Relaxed structures from a DFT study of Ga on Pt's site at the 1/2⟨110⟩ 60° dislocation in Pt (Fm-3m)

They can include metastable forms and reference structures, such as a clean host or a free molecule. Learned potentials proposed many of the starting structures, and made any amorphous part.

The defect in the dipole's cell (GaPt629), relaxed in PBEsol with the first 423 atoms held:
630
Lattice="42.2779 0 -0.6929 1.1936 27.1104 0.6847 0 0 8.3149" pbc="T T T"
Pt 40.86 10.074 -0.264
Pt 42.398 12.442 -0.335
Pt 39.259 14.587 -0.259
Pt 14.929 1.365 -0.198
Pt 39.349 7.726 -0.17
Pt 36.134 9.88 -0.16
Pt 37.696 12.225 -0.211
Pt 41.211 3.319 -0.053
Pt 37.839 5.403 -0.083
Pt 34.557 14.402 -0.139
Pt 34.724 0.798 -0.013
Pt 39.685 1.034 0.012
Pt 36.293 3.096 -0.031
Pt 32.961 19.008 -0.016
Pt 28.44 18.987 0.079
Pt 30.981 21.285 0.077
Pt 6.497 8.136 0.16
Pt 23.827 19.183 0.162
Pt 19.104 19.406 0.208
Pt 25.807 21.382 0.175
Pt 20.867 21.591 0.25
Pt 27.601 23.53 0.167
Pt 3.283 10.302 0.276
Pt 32.673 23.462 0.268
Pt 22.611 23.738 0.27
Pt 1.832 7.935 0.397
Pt 3.902 3.552 0.641
Pt 0.425 5.613 0.55
Pt 34.325 25.638 0.584
Pt 2.385 1.282 0.67
Pt 5.384 5.79 0.67
Pt 7.409 1.505 0.841
Pt 36.349 21.351 0.757
Pt 37.831 23.591 0.782
Pt 42.799 23.824 0.782
Pt 39.347 25.862 0.753
Pt 41.306 21.53 0.872
Pt 39.896 19.208 1.022
Pt 40.049 12.33 1.115
Pt 41.607 14.702 1.062
Pt 38.444 16.842 1.143
Pt 12.444 1.446 1.191
Pt 9.064 3.68 1.159
Pt 41.734 7.829 1.162
Pt 38.498 9.97 1.181
Pt 35.341 12.139 1.224
Pt 36.91 14.479 1.191
Pt 14.135 3.605 1.255
Pt 40.266 5.507 1.277
Pt 10.762 5.854 1.346
Pt 36.963 7.631 1.253
Pt 13.284 8.148 1.343
Pt 33.757 16.672 1.294
Pt 35.228 19.006 1.259
Pt 37.2 0.908 1.405
Pt 42.171 1.156 1.377
Pt 38.747 3.204 1.353
Pt 8.763 8.133 1.436
Pt 30.706 18.963 1.42
Pt 2.049 26.11 1.411
Pt 7.009 26.345 1.436
Pt 10.299 10.499 1.458
Pt 11.866 12.784 1.473
Pt 13.451 15.044 1.499
Pt 8.742 15.061 1.545
Pt 15.062 17.283 1.539
Pt 10.327 17.362 1.539
Pt 26.149 19.072 1.509
Pt 7.154 19.589 1.536
Pt 28.346 21.308 1.51
Pt 3.893 21.74 1.505
Pt 8.726 21.892 1.52
Pt 30.121 23.47 1.534
Pt 5.439 24.047 1.453
Pt 5.625 10.413 1.583
Pt 7.17 12.741 1.56
Pt 4.032 14.919 1.631
Pt 5.595 17.263 1.58
Pt 21.477 19.298 1.577
Pt 2.381 19.417 1.591
Pt 16.719 19.502 1.596
Pt 11.931 19.631 1.558
Pt 33.658 21.317 1.557
Pt 23.322 21.483 1.603
Pt 13.566 21.857 1.617
Pt 25.098 23.625 1.606
Pt 10.327 24.161 1.561
Pt 4.186 8.041 1.68
Pt 0.937 10.184 1.742
Pt 2.468 12.557 1.679
Pt 0.869 17.07 1.684
Pt 18.426 21.693 1.653
Pt 20.14 23.853 1.695
Pt 15.229 24.049 1.711
Pt 11.971 26.372 1.709
Pt 16.908 26.219 1.792
Pt 2.878 5.714 1.933
Pt 1.406 3.435 2.005
Pt 35.275 23.471 2.022
Pt 4.893 1.414 2.082
Pt 36.84 25.73 2.113
Pt 41.839 25.987 2.124
Pt 6.46 3.672 2.175
Pt 40.326 23.708 2.189
Pt 42.273 19.314 2.337
Pt 38.853 21.428 2.261
Pt 42.398 12.442 2.437
Pt 40.791 16.959 2.449
Pt 9.943 1.492 2.474
Pt 40.859 10.074 2.507
Pt 39.259 14.587 2.513
Pt 37.541 19.102 2.509
Pt 14.929 1.365 2.573
Pt 8.079 5.824 2.644
Pt 39.349 7.726 2.602
Pt 36.134 9.88 2.612
Pt 37.696 12.225 2.561
Pt 34.557 14.402 2.632
Pt 36.102 16.73 2.608
Pt 36.293 3.096 2.741
Pt 41.211 3.319 2.719
Pt 11.615 3.668 2.662
Pt 37.839 5.403 2.688
Pt 13.394 5.828 2.683
Pt 34.724 0.798 2.759
Pt 39.685 1.034 2.783
Pt 11.017 8.177 2.773
Pt 12.629 10.482 2.798
Pt 14.214 12.732 2.826
Pt 32.961 19.008 2.756
Pt 30.98 21.285 2.848
Pt 2.986 23.939 2.84
Pt 4.534 26.236 2.789
Pt 6.497 8.136 2.932
Pt 7.97 10.47 2.898
Pt 9.519 12.784 2.899
Pt 15.803 14.967 2.87
Pt 11.096 15.078 2.904
Pt 17.423 17.193 2.923
Pt 7.96 17.331 2.938
Pt 12.695 17.344 2.923
Pt 28.44 18.987 2.851
Pt 23.827 19.183 2.934
Pt 4.767 19.512 2.939
Pt 9.541 19.634 2.925
Pt 25.807 21.382 2.947
Pt 1.466 21.637 2.916
Pt 6.312 21.83 2.886
Pt 11.142 21.902 2.95
Pt 27.601 23.53 2.939
Pt 7.883 24.131 2.87
Pt 9.486 26.403 2.935
Pt 3.283 10.302 3.048
Pt 4.817 12.664 3.001
Pt 6.387 15.004 2.968
Pt 3.231 17.173 3.01
Pt 19.104 19.406 2.98
Pt 14.325 19.58 2.967
Pt 20.867 21.591 3.021
Pt 15.994 21.783 3.035
Pt 32.672 23.462 3.04
Pt 22.611 23.738 3.042
Pt 12.779 24.121 3.044
Pt 1.679 14.814 3.077
Pt 17.681 23.958 3.103
Pt 1.832 7.935 3.169
Pt 14.443 26.308 3.173
Pt 0.425 5.613 3.322
Pt 2.385 1.282 3.441
Pt 3.902 3.552 3.412
Pt 5.385 5.79 3.442
Pt 34.325 25.638 3.356
Pt 36.348 21.351 3.529
Pt 39.347 25.862 3.524
Pt 7.409 1.505 3.613
Pt 41.306 21.53 3.643
Pt 37.831 23.591 3.554
Pt 42.799 23.824 3.553
Pt 41.607 14.702 3.833
Pt 39.896 19.208 3.794
Pt 9.064 3.68 3.931
Pt 41.734 7.829 3.933
Pt 40.049 12.33 3.886
Pt 38.444 16.842 3.915
Pt 12.444 1.446 3.963
Pt 14.135 3.605 4.027
Pt 40.266 5.507 4.048
Pt 36.963 7.631 4.025
Pt 38.498 9.97 3.953
Pt 35.341 12.139 3.996
Pt 36.91 14.479 3.962
Pt 35.228 19.006 4.031
Pt 42.171 1.156 4.149
Pt 38.747 3.204 4.125
Pt 10.763 5.854 4.118
Pt 13.284 8.148 4.114
Pt 33.757 16.672 4.065
Pt 37.2 0.908 4.177
Pt 8.763 8.133 4.208
Pt 10.299 10.499 4.23
Pt 11.866 12.784 4.245
Pt 30.706 18.963 4.192
Pt 5.439 24.047 4.225
Pt 2.049 26.11 4.182
Pt 7.009 26.345 4.208
Pt 7.17 12.741 4.331
Pt 13.451 15.044 4.271
Pt 8.742 15.061 4.316
Pt 15.062 17.283 4.311
Pt 10.327 17.362 4.311
Pt 26.149 19.072 4.281
Pt 21.477 19.298 4.349
Pt 7.153 19.589 4.308
Pt 11.931 19.631 4.33
Pt 28.345 21.308 4.282
Pt 33.657 21.317 4.329
Pt 3.893 21.74 4.277
Pt 8.726 21.892 4.292
Pt 30.12 23.47 4.306
Pt 10.327 24.161 4.332
Pt 5.625 10.413 4.355
Pt 2.468 12.557 4.45
Pt 4.032 14.919 4.403
Pt 5.595 17.263 4.352
Pt 2.381 19.417 4.362
Pt 16.719 19.502 4.367
Pt 23.322 21.483 4.375
Pt 18.426 21.693 4.425
Pt 13.566 21.857 4.389
Pt 25.097 23.625 4.377
Pt 4.186 8.041 4.452
Pt 0.937 10.184 4.514
Pt 0.869 17.07 4.456
Pt 20.14 23.853 4.467
Pt 15.229 24.049 4.482
Pt 11.971 26.372 4.48
Pt 16.908 26.219 4.564
Pt 2.878 5.714 4.705
Pt 1.406 3.435 4.777
Pt 35.275 23.471 4.794
Pt 4.894 1.414 4.854
Pt 6.46 3.672 4.947
Pt 36.84 25.729 4.884
Pt 41.839 25.987 4.895
Pt 38.853 21.428 5.033
Pt 40.325 23.708 4.96
Pt 42.273 19.314 5.109
Pt 9.943 1.492 5.246
Pt 42.398 12.442 5.208
Pt 40.791 16.959 5.22
Pt 14.929 1.365 5.345
Pt 40.859 10.074 5.279
Pt 37.696 12.225 5.332
Pt 39.259 14.587 5.284
Pt 37.541 19.102 5.281
Pt 11.615 3.668 5.433
Pt 8.079 5.824 5.416
Pt 39.349 7.726 5.373
Pt 36.134 9.88 5.384
Pt 34.557 14.402 5.404
Pt 36.102 16.73 5.38
Pt 34.724 0.798 5.53
Pt 36.293 3.096 5.513
Pt 41.211 3.319 5.491
Pt 37.839 5.403 5.46
Pt 13.394 5.828 5.455
Pt 11.017 8.177 5.545
Pt 32.961 19.008 5.528
Pt 39.685 1.034 5.555
Pt 12.629 10.482 5.569
Pt 14.214 12.732 5.597
Pt 15.803 14.967 5.641
Pt 28.44 18.987 5.622
Pt 30.98 21.285 5.62
Pt 2.986 23.939 5.612
Pt 7.883 24.131 5.642
Pt 4.534 26.236 5.56
Pt 6.497 8.136 5.703
Pt 7.97 10.47 5.67
Pt 9.519 12.784 5.67
Pt 6.387 15.004 5.739
Pt 11.096 15.078 5.675
Pt 17.423 17.193 5.695
Pt 7.96 17.331 5.71
Pt 12.695 17.344 5.695
Pt 23.827 19.183 5.705
Pt 4.767 19.512 5.711
Pt 9.541 19.634 5.697
Pt 14.325 19.58 5.739
Pt 25.806 21.382 5.718
Pt 1.465 21.637 5.688
Pt 6.312 21.83 5.658
Pt 11.142 21.902 5.722
Pt 27.6 23.529 5.711
Pt 9.486 26.403 5.706
Pt 3.283 10.302 5.819
Pt 4.817 12.664 5.772
Pt 1.679 14.814 5.848
Pt 3.231 17.173 5.782
Pt 19.104 19.406 5.751
Pt 20.867 21.591 5.793
Pt 15.994 21.783 5.807
Pt 32.672 23.462 5.812
Pt 22.61 23.738 5.813
Pt 12.779 24.121 5.815
Pt 1.832 7.935 5.94
Pt 17.68 23.958 5.875
Pt 14.443 26.308 5.944
Pt 0.425 5.613 6.093
Pt 34.325 25.638 6.127
Pt 2.385 1.282 6.213
Pt 3.902 3.552 6.184
Pt 5.385 5.79 6.213
Pt 36.348 21.351 6.3
Pt 37.831 23.591 6.326
Pt 42.799 23.824 6.325
Pt 39.347 25.862 6.296
Pt 7.409 1.505 6.384
Pt 41.306 21.53 6.415
Pt 41.607 14.702 6.605
Pt 39.896 19.208 6.565
Pt 12.444 1.446 6.735
Pt 9.064 3.68 6.702
Pt 41.734 7.829 6.705
Pt 38.498 9.97 6.725
Pt 40.049 12.33 6.658
Pt 36.91 14.479 6.734
Pt 38.444 16.842 6.686
Pt 14.135 3.605 6.798
Pt 40.266 5.507 6.82
Pt 36.963 7.631 6.797
Pt 35.341 12.139 6.768
Pt 33.757 16.672 6.837
Pt 35.228 19.006 6.802
Pt 37.2 0.908 6.948
Pt 42.171 1.156 6.921
Pt 38.747 3.204 6.897
Pt 10.762 5.854 6.889
Pt 13.284 8.148 6.886
Pt 8.763 8.133 6.98
Pt 10.299 10.499 7.002
Pt 11.866 12.784 7.017
Pt 13.451 15.044 7.042
Pt 30.706 18.962 6.963
Pt 3.893 21.74 7.048
Pt 5.439 24.047 6.996
Pt 2.049 26.11 6.954
Pt 7.009 26.345 6.979
Pt 5.625 10.413 7.126
Pt 7.17 12.741 7.103
Pt 8.742 15.061 7.088
Pt 5.595 17.263 7.123
Pt 15.062 17.283 7.083
Pt 10.327 17.362 7.083
Pt 26.149 19.072 7.053
Pt 21.477 19.298 7.12
Pt 2.381 19.417 7.134
Pt 16.719 19.502 7.139
Pt 7.153 19.589 7.08
Pt 11.931 19.631 7.101
Pt 28.345 21.308 7.054
Pt 33.657 21.317 7.101
Pt 23.322 21.483 7.147
Pt 8.726 21.892 7.063
Pt 30.12 23.47 7.078
Pt 25.097 23.625 7.149
Pt 10.327 24.161 7.104
Pt 4.186 8.041 7.224
Pt 2.468 12.557 7.222
Pt 4.032 14.919 7.174
Pt 0.869 17.07 7.227
Pt 18.426 21.693 7.196
Pt 13.566 21.857 7.16
Pt 20.14 23.853 7.239
Pt 0.937 10.184 7.286
Pt 15.229 24.049 7.254
Pt 16.908 26.219 7.336
Pt 11.971 26.372 7.252
Pt 1.406 3.435 7.549
Pt 2.878 5.714 7.477
Pt 4.893 1.414 7.625
Pt 35.275 23.471 7.566
Pt 6.46 3.672 7.718
Pt 40.325 23.708 7.732
Pt 36.84 25.729 7.656
Pt 41.839 25.987 7.667
Pt 38.853 21.428 7.804
Pt 42.273 19.314 7.88
Pt 9.943 1.492 8.018
Pt 40.791 16.959 7.992
Pt 37.541 19.102 8.053
Pt 11.615 3.668 8.205
Pt 8.079 5.824 8.187
Pt 13.393 5.828 8.227
Pt 36.102 16.73 8.152
Pt 11.017 8.177 8.317
Pt 12.629 10.482 8.341
Pt 4.533 26.236 8.332
Pt 7.97 10.47 8.442
Pt 14.214 12.732 8.369
Pt 9.519 12.784 8.442
Pt 15.803 14.967 8.413
Pt 11.096 15.078 8.447
Pt 6.312 21.83 8.429
Pt 2.986 23.939 8.384
Pt 7.883 24.131 8.414
Pt 4.817 12.664 8.544
Pt 6.387 15.004 8.511
Pt 17.423 17.193 8.467
Pt 7.96 17.331 8.482
Pt 12.695 17.344 8.467
Pt 4.767 19.512 8.483
Pt 9.541 19.634 8.468
Pt 14.325 19.58 8.511
Pt 1.465 21.637 8.46
Pt 11.142 21.902 8.493
Pt 9.485 26.403 8.478
Pt 1.679 14.814 8.62
Pt 3.231 17.173 8.554
Pt 15.994 21.783 8.578
Pt 17.68 23.958 8.647
Pt 12.779 24.121 8.587
Pt 14.443 26.308 8.716
Pt 24.827 0.919 -0.356
Pt 29.76 0.769 -0.277
Pt 19.888 1.144 -0.283
Pt 26.504 3.086 -0.276
Pt 21.596 3.287 -0.255
Pt 16.64 3.511 -0.177
Pt 28.152 5.294 -0.176
Pt 23.305 5.449 -0.208
Pt 31.4 2.983 -0.131
Pt 33.003 5.25 -0.091
Pt 29.803 7.511 -0.125
Pt 25.008 7.641 -0.117
Pt 34.578 7.553 -0.11
Pt 31.402 9.779 -0.109
Pt 26.666 9.858 -0.102
Pt 21.961 10.049 -0.084
Pt 28.277 12.095 -0.067
Pt 32.985 12.08 -0.12
Pt 23.576 12.279 -0.034
Pt 29.862 14.355 -0.047
Pt 25.169 14.497 0.019
Pt 31.429 16.642 -0.037
Pt 20.49 14.743 0.068
Pt 26.769 16.726 0.056
Pt 22.111 16.965 0.124
Pt 29.291 25.691 0.237
Pt 24.327 25.877 0.284
Pt 19.377 26.113 0.377
Pt 27.288 0.831 1.035
Pt 22.361 1.027 1.059
Pt 17.408 1.26 1.147
Pt 24.054 3.19 1.113
Pt 28.946 3.022 1.162
Pt 19.127 3.4 1.166
Pt 25.729 5.374 1.191
Pt 20.881 5.555 1.196
Pt 22.643 7.735 1.247
Pt 32.245 0.74 1.264
Pt 33.845 3.011 1.327
Pt 30.585 5.242 1.254
Pt 35.418 5.311 1.31
Pt 15.932 5.753 1.255
Pt 32.188 7.508 1.279
Pt 27.377 7.561 1.259
Pt 17.898 7.953 1.276
Pt 29.024 9.792 1.285
Pt 33.767 9.81 1.259
Pt 24.31 9.914 1.304
Pt 19.615 10.172 1.315
Pt 30.631 12.061 1.296
Pt 25.923 12.153 1.338
Pt 32.21 14.357 1.295
Pt 14.957 10.408 1.373
Pt 21.237 12.395 1.372
Pt 16.559 12.638 1.416
Pt 27.513 14.401 1.374
Pt 22.83 14.615 1.432
Pt 29.097 16.657 1.397
Pt 18.149 14.862 1.471
Pt 24.442 16.837 1.48
Pt 19.772 17.085 1.528
Pt 26.805 25.772 1.627
Pt 31.791 25.649 1.725
Pt 21.85 25.994 1.719
Pt 24.825 0.925 2.416
Pt 29.759 0.769 2.494
Pt 19.882 1.139 2.487
Pt 26.497 3.103 2.503
Pt 21.589 3.28 2.517
Pt 31.398 2.984 2.641
Pt 16.641 3.511 2.594
Pt 28.162 5.284 2.593
Pt 23.325 5.469 2.565
Pt 18.422 5.656 2.606
Pt 29.786 7.51 2.649
Ga 25.011 7.639 2.621
Pt 20.261 7.843 2.637
Pt 33.002 5.25 2.681
Pt 34.576 7.552 2.66
Pt 15.575 8.062 2.691
Pt 26.649 9.826 2.672
Pt 31.395 9.777 2.662
Pt 21.95 10.056 2.686
Pt 17.284 10.297 2.728
Pt 28.28 12.099 2.705
Pt 32.985 12.08 2.651
Pt 23.579 12.263 2.739
Pt 29.864 14.36 2.724
Pt 31.429 16.642 2.735
Pt 18.9 12.518 2.779
Pt 25.17 14.488 2.789
Pt 20.491 14.741 2.839
Pt 26.768 16.724 2.827
Pt 22.111 16.963 2.894
Pt 29.29 25.692 3.008
Pt 24.327 25.878 3.056
Pt 19.376 26.113 3.148
Pt 27.288 0.832 3.803
Pt 22.36 1.026 3.831
Pt 17.409 1.26 3.92
Pt 28.947 3.022 3.937
Pt 24.052 3.192 3.883
Pt 19.126 3.4 3.938
Pt 25.725 5.388 3.937
Pt 32.245 0.741 4.035
Pt 30.583 5.243 4.029
Pt 20.878 5.554 3.965
Pt 15.931 5.753 4.026
Pt 32.188 7.508 4.046
Pt 27.385 7.561 4.007
Pt 22.649 7.735 3.993
Pt 17.898 7.952 4.044
Pt 33.767 9.811 4.029
Pt 33.846 3.012 4.098
Pt 35.418 5.312 4.082
Pt 29.024 9.792 4.053
Pt 24.306 9.932 4.054
Pt 19.614 10.173 4.091
Pt 14.958 10.408 4.145
Pt 30.631 12.061 4.068
Pt 25.923 12.158 4.106
Pt 21.238 12.396 4.146
Pt 27.513 14.402 4.145
Pt 32.21 14.357 4.067
Pt 16.559 12.638 4.187
Pt 22.83 14.617 4.201
Pt 18.149 14.862 4.242
Pt 29.097 16.656 4.169
Pt 24.442 16.838 4.25
Pt 19.772 17.085 4.299
Pt 26.804 25.772 4.397
Pt 31.791 25.649 4.497
Pt 21.849 25.994 4.491
Pt 24.826 0.92 5.186
Pt 29.76 0.768 5.265
Pt 19.887 1.143 5.259
Pt 26.504 3.088 5.277
Pt 21.594 3.287 5.289
Pt 23.304 5.449 5.339
Pt 31.4 2.983 5.413
Pt 16.639 3.51 5.366
Pt 28.151 5.294 5.364
Pt 18.412 5.655 5.377
Pt 29.804 7.512 5.427
Pt 25.01 7.642 5.355
Pt 34.578 7.553 5.431
Pt 20.246 7.842 5.412
Pt 31.402 9.779 5.433
Pt 26.665 9.858 5.444
Pt 32.986 12.081 5.422
Pt 33.003 5.25 5.451
Pt 15.574 8.062 5.462
Pt 21.96 10.051 5.456
Pt 17.284 10.297 5.499
Pt 28.277 12.095 5.476
Pt 23.576 12.283 5.516
Pt 29.862 14.355 5.495
Pt 31.428 16.642 5.507
Pt 18.898 12.521 5.551
Pt 25.169 14.5 5.561
Pt 20.49 14.744 5.61
Pt 26.769 16.727 5.598
Pt 22.111 16.965 5.666
Pt 29.29 25.691 5.779
Pt 24.326 25.877 5.827
Pt 19.376 26.113 5.921
Pt 27.294 0.822 6.575
Pt 22.36 1.026 6.603
Pt 17.41 1.26 6.691
Pt 28.948 3.024 6.707
Pt 24.056 3.181 6.655
Pt 19.124 3.4 6.709
Pt 25.727 5.37 6.725
Pt 20.864 5.552 6.738
Pt 32.246 0.74 6.807
Pt 30.584 5.241 6.799
Pt 15.925 5.752 6.798
Pt 32.199 7.508 6.82
Pt 27.392 7.568 6.789
Pt 22.633 7.732 6.778
Pt 17.889 7.952 6.817
Pt 29.035 9.795 6.826
Pt 33.77 9.813 6.802
Pt 24.309 9.939 6.833
Pt 30.632 12.062 6.839
Pt 32.209 14.357 6.839
Pt 33.846 3.012 6.87
Pt 35.418 5.312 6.853
Pt 19.616 10.175 6.86
Pt 14.957 10.408 6.917
Pt 25.922 12.173 6.88
Pt 21.237 12.397 6.917
Pt 27.514 14.405 6.917
Pt 29.098 16.655 6.941
Pt 16.558 12.638 6.959
Pt 22.827 14.627 6.975
Pt 18.149 14.863 7.014
Pt 24.443 16.843 7.023
Pt 19.772 17.085 7.071
Pt 26.804 25.769 7.169
Pt 31.791 25.649 7.269
Pt 21.85 25.995 7.262
Pt 18.413 5.655 8.151
Pt 20.244 7.841 8.174
Pt 15.574 8.062 8.234
Pt 17.284 10.297 8.271
Pt 18.898 12.521 8.322

The defect in the perfect supercell (GaPt242), relaxed in PBEsol with the first 39 atoms held:
243
Lattice="21.6026 0 1.3858 12.0015 20.3671 1.3858 0 0 8.3149" pbc="T T T"
Pt 7.201 6.789 1.386
Pt 8.801 9.052 1.386
Pt 8.001 4.526 2.772
Pt 9.601 6.789 2.772
Pt 6.401 9.052 2.772
Pt 11.201 9.052 2.772
Pt 25.603 9.052 2.772
Pt 17.602 11.315 2.772
Pt 22.403 11.315 2.772
Pt 19.202 13.578 2.772
Pt 20.803 15.841 2.772
Pt 7.201 6.789 4.157
Pt 8.801 9.052 4.157
Pt 20.002 11.315 4.157
Pt 21.603 13.578 4.157
Pt 8.001 4.526 5.543
Pt 9.601 6.789 5.543
Pt 6.401 9.052 5.543
Pt 11.201 9.052 5.543
Pt 25.603 9.052 5.543
Pt 17.602 11.315 5.543
Pt 22.403 11.315 5.543
Pt 19.202 13.578 5.543
Pt 20.803 15.841 5.543
Pt 7.201 6.789 6.929
Pt 8.801 9.052 6.929
Pt 20.002 11.315 6.929
Pt 21.603 13.578 6.929
Pt 8.001 4.526 8.315
Pt 9.601 6.789 8.315
Pt 6.401 9.052 8.315
Pt 11.201 9.052 8.315
Pt 25.603 9.052 8.315
Pt 17.602 11.315 8.315
Pt 22.403 11.315 8.315
Pt 19.202 13.578 8.315
Pt 20.803 15.841 8.315
Pt 20.002 11.315 9.701
Pt 21.603 13.578 9.701
Pt 2.406 -0.001 1.391
Pt 7.205 0.001 1.386
Pt 12.003 0.001 1.384
Pt 16.826 0.002 1.375
Pt 18.409 2.241 1.373
Pt 3.999 2.262 1.386
Pt 8.802 2.264 1.385
Pt 13.604 2.261 1.387
Pt 5.6 4.525 1.385
Pt 10.403 4.526 1.386
Pt 15.205 4.526 1.387
Pt 12.002 6.788 1.385
Pt 16.803 6.789 1.384
Pt 13.601 9.053 1.386
Pt 10.401 11.317 1.386
Pt 15.203 11.315 1.386
Pt 12.001 13.579 1.385
Pt 13.599 15.842 1.389
Pt 19.205 -0.001 2.737
Pt 4.812 0 2.772
Pt 9.601 0 2.771
Pt 14.397 0.001 2.776
Pt 1.601 2.259 2.772
Pt 6.403 2.265 2.772
Pt 11.202 2.263 2.771
Pt 16.012 2.256 2.769
Pt 20.803 2.263 2.774
Pt 3.2 4.524 2.772
Pt 12.804 4.525 2.772
Pt 17.601 4.531 2.775
Pt 22.402 4.524 2.772
Pt 4.8 6.788 2.772
Pt 14.402 6.789 2.771
Pt 19.202 6.788 2.771
Pt 24.003 6.788 2.771
Pt 16.002 9.054 2.771
Pt 20.803 9.05 2.771
Pt 8.001 11.317 2.772
Pt 12.802 11.313 2.772
Pt 27.204 11.315 2.772
Pt 9.602 13.579 2.772
Pt 14.402 13.578 2.772
Pt 24.003 13.579 2.772
Pt 28.805 13.581 2.772
Pt 11.204 15.836 2.778
Pt 16 15.843 2.773
Pt 25.607 15.844 2.772
Pt 30.406 15.854 2.771
Pt 12.793 18.111 2.772
Pt 17.604 18.105 2.771
Pt 22.406 18.104 2.771
Pt 27.217 18.111 2.77
Pt 32 18.125 2.762
Pt 2.405 -0.001 4.154
Pt 7.201 0 4.159
Pt 11.991 0 4.157
Pt 21.591 0.003 4.159
Pt 3.999 2.261 4.159
Pt 8.802 2.264 4.158
Pt 13.604 2.262 4.157
Pt 18.41 2.255 4.156
Pt 5.599 4.525 4.158
Pt 10.402 4.525 4.157
Pt 15.204 4.523 4.157
Pt 19.999 4.527 4.157
Pt 12.002 6.787 4.157
Pt 16.799 6.799 4.157
Pt 21.602 6.788 4.157
Pt 13.602 9.05 4.158
Pt 18.403 9.054 4.157
Pt 23.203 9.051 4.158
Pt 10.4 11.313 4.158
Pt 15.201 11.317 4.158
Pt 24.803 11.316 4.158
Pt 12.005 13.568 4.159
Pt 16.801 13.58 4.158
Pt 26.404 13.58 4.157
Pt 13.6 15.844 4.159
Pt 18.401 15.842 4.158
Pt 23.205 15.842 4.157
Pt 28.005 15.843 4.158
Pt 15.2 18.105 4.158
Pt 20.002 18.103 4.157
Pt 24.805 18.106 4.157
Pt 29.605 18.104 4.159
Pt 4.799 0 5.546
Pt 9.598 -0.001 5.544
Pt 14.397 0.001 5.539
Pt 1.587 2.257 5.545
Pt 6.398 2.263 5.544
Pt 11.2 2.262 5.544
Pt 16.011 2.256 5.544
Pt 20.801 2.263 5.543
Pt 3.197 4.523 5.544
Pt 12.804 4.524 5.542
Pt 17.6 4.532 5.538
Pt 22.401 4.524 5.544
Pt 4.801 6.788 5.543
Pt 14.402 6.789 5.544
Pt 19.201 6.788 5.543
Pt 24.002 6.788 5.544
Pt 16.002 9.054 5.544
Pt 20.802 9.05 5.543
Pt 8.001 11.317 5.544
Pt 12.802 11.313 5.544
Pt 27.204 11.316 5.543
Pt 9.602 13.579 5.545
Pt 14.401 13.578 5.545
Pt 24.004 13.579 5.543
Pt 28.804 13.579 5.544
Pt 11.203 15.836 5.541
Pt 15.999 15.842 5.544
Pt 25.604 15.843 5.544
Pt 30.407 15.841 5.544
Pt 12.792 18.111 5.547
Pt 17.601 18.104 5.544
Pt 22.401 18.102 5.543
Pt 27.203 18.108 5.543
Pt 31.996 18.113 5.546
Pt 28.816 20.364 5.543
Pt 19.201 0.001 5.58
Pt 7.201 0 6.93
Pt 12.003 0 6.931
Pt 16.825 0.002 6.941
Pt 21.579 -0.001 6.942
Pt 18.406 2.242 6.94
Pt 3.991 2.259 6.93
Pt 8.8 2.264 6.929
Pt 13.603 2.261 6.927
Pt 5.598 4.524 6.929
Pt 10.403 4.526 6.929
Pt 15.205 4.525 6.926
Pt 20 4.513 6.93
Pt 12.002 6.788 6.929
Pt 16.803 6.789 6.93
Pt 21.601 6.786 6.929
Pt 13.6 9.052 6.929
Pt 18.403 9.05 6.929
Pt 23.202 9.053 6.929
Pt 10.401 11.317 6.931
Pt 15.203 11.314 6.93
Pt 24.803 11.316 6.929
Pt 12.001 13.578 6.932
Pt 16.801 13.579 6.93
Pt 26.404 13.579 6.93
Pt 13.598 15.842 6.929
Pt 18.401 15.841 6.93
Pt 23.204 15.842 6.93
Pt 28.004 15.843 6.93
Pt 15.2 18.106 6.928
Pt 20.002 18.102 6.93
Pt 24.804 18.106 6.93
Pt 29.604 18.104 6.928
Pt 4.8 0 8.314
Pt 9.602 0 8.315
Pt 14.415 0.003 8.315
Ga 19.203 0 8.316
Pt 20.781 2.233 8.316
Pt 1.588 2.257 8.314
Pt 6.399 2.263 8.315
Pt 11.202 2.263 8.315
Pt 16 2.264 8.314
Pt 3.198 4.524 8.315
Pt 12.806 4.524 8.315
Pt 17.604 4.514 8.314
Pt 22.404 4.529 8.315
Pt 4.801 6.788 8.315
Pt 14.402 6.789 8.315
Pt 19.203 6.78 8.315
Pt 24.006 6.793 8.315
Pt 20.802 9.05 8.315
Pt 16.002 9.052 8.315
Pt 8.001 11.318 8.315
Pt 12.802 11.316 8.316
Pt 27.203 11.314 8.315
Pt 9.601 13.587 8.316
Pt 14.401 13.578 8.316
Pt 24.002 13.579 8.315
Pt 28.804 13.581 8.316
Pt 15.998 15.843 8.316
Pt 25.606 15.844 8.316
Pt 11.2 15.853 8.316
Pt 30.405 15.855 8.317
Pt 12.804 18.103 8.317
Pt 17.602 18.104 8.315
Pt 22.405 18.105 8.316
Pt 27.216 18.111 8.316
Pt 31.998 18.126 8.329
Pt 14.389 20.365 8.315
Pt 21.58 -0.002 9.69
Pt 20.001 4.513 9.699
Pt 21.602 6.786 9.7
Pt 18.403 9.05 9.7
Pt 23.203 9.054 9.701
Pt 24.804 11.316 9.701
Pt 16.801 13.579 9.701
Pt 26.401 13.575 9.701
Pt 18.401 15.841 9.701
Pt 23.206 15.843 9.701
Pt 28.002 15.839 9.701
Pt 15.201 18.106 9.703
Pt 20.004 18.104 9.701
Pt 24.813 18.108 9.701
Pt 29.626 18.134 9.701
